Computed values

Formula	Symmetry	System	Theory	Remark	sum of Ir atomic spin populations [electrons]	sum of O atomic spin populations [electrons]	sum of Zr atomic spin populations [electrons]
monoclinic ZrO2	No. 14	Ir-on-Zr substitution (Ir_Zr), charge -2, spin 1/2, about C1 symmetry	r2SCAN on HSE06 geometries	this charge is never the stable one	0.80	0.20	0.00